Ce2Ta3Nb3S12 (space group P-62m) by r2SCAN (remark: the magnetic order is undecided) -> maximum local magnetic moment 0.99 Bohr magnetons, net magnetization 0.00 T